Simulation summary

Task: estimate the r2SCAN, with a core hole result for FeSc6Te2 (space group P-62m).
Answer: mean Sc 2p3/2 binding energy with a core hole 398.37 eV and range of the Sc 2p3/2 binding energies over the sites 0.38 eV